Simulation summary

rev-vdW-DF2 predicts that rhombohedral PbGeSbAs (space group R3m, no. 160) has a density of 7.041 g/cm³, a mean distance to the nearest neighbour of 2.643 Å, a lattice constant a of 3.624 Å, a lattice constant c of 29.65 Å and a mean distance from the Sb site to its first shell of neighbours of 2.730 Å.
LDA gives PdPtSi (space group P-62m) a density of 13.13 g/cm³, a mean distance to the nearest neighbour of 2.420 Å, a lattice constant a of 6.374 Å, a lattice constant c of 3.555 Å and a mean distance from the Pt site to its 4 nearest neighbours of 2.413 Å.
PBE gives trigonal mercury sulfide (HgS) (space group P3<sub>2</sub>21, no. 154) a density of 6.888 g/cm³, a mean distance to the nearest neighbour of 2.382 Å, a lattice constant c of 9.765 Å and a mean distance from the S site to its 2 nearest neighbours of 2.382 Å. Experimentally, it has a density of 8.187 g/cm³ (α (cinnabar)) and a = 4.15, c = 9.51 Å (cinnabar).
PBE gives Rb2Hf2O5 (space group P4/mmm) a density of 6.675 g/cm³, a mean distance to the nearest neighbour of 2.239 Å, a lattice constant a of 4.069 Å, a lattice constant c of 9.135 Å and a mean distance from the Rb site to its first shell of neighbours of 3.161 Å.